When the recoil ejection of O from the surface of α-cristobalite SiO2(101) at a coverage of 4.9 F/nm² (kick 50° from the outward normal at a random open azimuth to the O atom, which has 2 O-Si bonds to the surface and lies 1.42 Å below the highest atom, 1.63 nm² cell at 0 K, one trajectory after a recoil of 14.05 eV) is calculated with r2SCAN molecular dynamics, the vertical rise Δz of O at 6.75 fs is 0.54 Å, the vertical rise Δz of O at 14.6 fs is 1.04 Å, the vertical rise Δz of O at 27.37 fs is 1.54 Å, the vertical rise Δz of O at 48.18 fs is 2.02 Å, the vertical rise Δz of O at 79.83 fs is 2.51 Å and the vertical rise Δz of O at 109.83 fs is 3.01 Å.